Calculations on a Mo_{Si} center in diamond cubic elemental silicon (Fd-3m) (neutral defect with 2 unpaired electrons) with r2SCAN + T-matrix and Boltzmann transport (remark: this method missed its lab check; leaves out scattering by the defect's spin or reorientation; rough, as it's largely extrapolated to long waves) yield a lattice thermal conductivity at 300 K (1e21 defects/cm³) of 25.5 W/(m K).
Calculations on the Li_{Ga}–B_{Ga} pair in wurtzite gallium mononitride (charge-state-specific ground-state geometry) with HSE (remark: not checked against measurements) yield a relaxation volume (charge -2, Fermi level at the valence band top) of -11.6 Å³, a relaxation volume (charge -2, Fermi level at the conduction band bottom) of -23.8 Å³, a slope of the formation energy with tensile biaxial strain in the (001) plane (charge -2, Fermi level at the valence band top) of 243 meV/%, a slope of the formation energy with tensile strain under uniaxial stress along [100] (charge -2, Fermi level at the valence band top, minimum over orientations) of 55 meV/% and a slope of the formation energy with tensile strain under uniaxial stress along [100] (charge -2, Fermi level at the valence band top, maximum over orientations) of 102 meV/%.
With PBE0-D3(BJ), we obtain for the gas-phase reaction Ti(tBu)4 → Ti(tBu)3 + tBu a bond dissociation enthalpy at 298 K of 187.5 kJ/mol and a reaction entropy at 298 K and 1 bar of 248 J/(mol K).
With RPBE//r2SCAN+rVV10, we obtain for the reaction Al(acnac)3* + 3 H* (on O) → Al vacancy holding 3 H + Al(acnac)3(g) (acnac = 4-iminopent-2-en-2-olate) at a top Al atom (originally bonded to 3 O) on bare α-Al2O3(0001) (1.37 nm² cell) (remark: not checked against measurements; a state may be metastable; crowded by its periodic images) a desorption energy of the etch product of 2.22 eV.
With r2SCAN+rVV10//rev-vdW-DF2, we obtain for the Al(CH3)3 adsorbate on the NiAl(110) slab with mixed Al–Ni termination and a pre-existing adlayer of 7.5 CH3 units per nm² (surface cell area 0.94 nm²) (remark: the same calculation in rev-vdW-DF2 missed its lab check on clean surfaces; it binds differently on the clean surface) a change in adsorption energy from the clean surface (positive if weaker) of 0.42 eV.
With rev-vdW-DF2 on r2SCAN+rVV10 geometries, we obtain for one Nb atom on a substrate-free 1T-PtSe2 single layer with an isolated Se vacancy in the upper atomic plane of Se (remark: not checked against measurements; from below, a trap on the path costs more to leave; assumes that the spin changes freely) a barrier to pass through the sheet from where it lands (from above) of 2.87 eV and a barrier to pass through the sheet from where it lands (from below) of 0.04 eV.
With RPBE + transition-state theory with r2SCAN vibrations, we obtain for ScSi (Cmcm) (stoichiometric crystal) (remark: the same calculation in r2SCAN missed its lab check on diffusion in compounds; a lower path may exist) a Arrhenius activation energy at 300 °C of the net-transport (not tracer) diffusivity of Sc (along b) of 4.58 eV, a log10 of the net-transport (not tracer) diffusivity of Sc in cm²/s at 100 °C (along b) of -61.2, a log10 of the net-transport (not tracer) diffusivity of Sc in cm²/s at 300 °C (along b) of -39.6 and a log10 of the net-transport (not tracer) diffusivity of Sc in cm²/s at 400 °C (along b) of -33.6.
Calculations on the reaction (EtCp)* + O* → cyclo[C(CHCH3)CHCHCHCH]* + OH* on Ru(10-11) with harmonic transition-state theory on RPBE//rev-vdW-DF2 yield a log10 of the forward rate constant in s⁻¹ (200 °C, per site at unit coverages) of 0.8, a log10 of the forward rate constant in s⁻¹ (300 °C, per site at unit coverages) of 3.0, a log10 of the forward rate constant in s⁻¹ (400 °C, per site at unit coverages) of 4.5 and a log10 of the backward rate constant in s⁻¹ (300 °C, per site at unit coverages) of 3.3.
With PBEsol + a Boltzmann size-effect model, we obtain for SrPt3Al2 (P6/mmm) ((10-10) top surface, current along [0001], single crystal with fully diffuse surfaces) (remark: not checked against measurements; its bulk resistivity comes from a calculation that missed its lab check; the lattice has imaginary phonons at 295 K in one or more functionals) a thin-film resistivity at 295 K (5 nm thick) of 7.94 μΩ cm, a thin-film resistivity at 295 K (10 nm thick) of 6.54 μΩ cm and a thin-film resistivity at 295 K (20 nm thick) of 5.80 μΩ cm.
Calculations on the gas-phase dissociative electron attachment e⁻ + SiH3(nBu) → SiH2(nBu) + H⁻ with r2SCAN-D4//ωB97X-D3(BJ) (remark: not checked against measurements) yield a thermochemical threshold energy at 0 K of 3.07 eV.
With r²SCAN, we obtain for the 14 non-hydroxyl O atoms (those within 4 Å of the defect) at interstitial H (charge -1; as a hydroxyl; nearest metals Ga at 2.4 Å, Ga at 2.5 Å, In at 2.7 Å, In at 2.7 Å and Ga at 2.7 Å) in amorphous indium gallium oxide with an atomic In:Ga ratio of 1:1 (remark: not checked against measurements; a learned potential made the glass; metals trap two of the electrons, and in HSE06 such forms are almost never as stable as charge +1; includes a lasting rearrangement of the glass; without the cell's charged background, about 0.2 eV higher per unit of positive charge) a mean initial-state O 1s binding-energy shift (relative to the same atoms without the defect) of -0.02 eV.
Calculations on the gas-phase dissociative electron attachment e⁻ + n-C6H14 → CH3CH2CHCH2CH2CH3⁻ + H (parent molecule: hexane) with ωB97M-V//ωB97X-D3(BJ) (remark: not checked against measurements) yield a thermochemical threshold energy at 0 K of 4.19 eV.
With RPBE//rev-vdW-DF2, we obtain for the reaction Ta((CH3)3CN)(N(CH3)2)3(NH3)* → Ta((CH3)3CN)(N(CH3)2)3(NH2)* + H* on N-terminated ε-TaN(10-11) (remark: this method puts whole depositions too far uphill) a reaction energy (each species adsorbed separately) of -1.56 eV.
Calculations on gaseous TaO(NH2)3 (name: triamidooxotantalum) with ωB97M-V without VV10//ωB97X-D3(BJ) yield a dipole moment of 3.89 D.
Calculations on the band of the symmetric C-H stretch of CH2 bonded to C and Si (one mode per cell) at the reacting site after the step O-H* + Si(nPr)(OMe)3 → O-Si(nPr)(OMe)2* + MeOH on amorphous SiO2 surface with 4.1 OH groups per nm² (cell area 1.5 nm²) with rev-vdW-DF2 (remark: one small patch, and a learned potential made the glass; the product may have lower forms) yield a mean length of the stretching bonds of 1.107 Å.
With r²SCAN, we obtain for an O atom (neighbours Ga at 2.00 Å (which has 5 O), Ga at 2.02 Å (4 O), In at 2.25 Å (4 O), In at 2.27 Å (3 O); 3.01 Å from the defect) at an O vacancy holding one H (charge 0; as H on metal; the missing O was bonded to 2 In and 2 Zn; nearest metals In at 1.8 Å, In at 2.2 Å, Zn at 2.3 Å, Zn at 2.5 Å and Ga at 4.0 Å) in underdense amorphous InGaZnO4 of density 5.24 g/cm³ (remark: a learned potential made the glass; this form is never the stable one in HSE06) a net s spin on the atom (in its PAW sphere) of 0.015 electrons and a net p spin on the atom (in its PAW sphere) of 0.088 electrons.